Calculated properties

amorphous phase of In-Ga-Zn-O with 1:1:2 cation stoichiometry, In atom (bonded to 5 O; 3.88 Å from the defect) at an O vacancy holding two H (charge +2; as one H on metal and a hydroxyl; the missing O was bonded to 1 Ga and 2 Zn; nearest metals Ga at 1.9 Å, Zn at 2.0 Å, Zn at 2.5 Å, Ga at 3.3 Å and Zn at 3.4 Å) / HSE06 on r²SCAN geometries (remark: such values missed their lab check, which had only other elements; a learned potential made the glass) / nuclear quadrupole interaction constant C_Q(¹¹⁵In): 148 MHz
amorphous In-Ga mixed oxide with a molar In-to-Ga ratio of 1:1, In atom (bonded to 4 O; to 5 O without the defect; 2.15 Å from the defect) at an O vacancy with one H 3.0 Å away (charge +1; as H on metal; the missing O was bonded to 2 In and 2 Ga; the metals nearest to the vacant site are In at 2.2 Å, Ga at 2.4 Å, Ga at 2.4 Å, In at 2.8 Å and Ga at 3.4 Å) / r2SCAN (remark: such values missed their lab check, which had only other elements; a learned potential made the glass) / nuclear quadrupole interaction constant C_Q(¹¹⁵In): -137 MHz / quadrupolar asymmetry parameter η_Q: 0.17